DFT results

| formula | space group | theory | Debye temperature from elastic constants [K] |
|---|---|---|---|
| Hf3Zr6N | Cmc21 | DFT (PBEsol) | 306.2 |
| Ag4SiSe4 | Cm | DFT (PBEsol) | 174.9 |
| Ca2Ru2BC | P4mm | hybrid DFT (HSE06) | 386.0 |
| ordered YSe1.5S0.5 | P1 | DFT (r2SCAN) | 266.5 |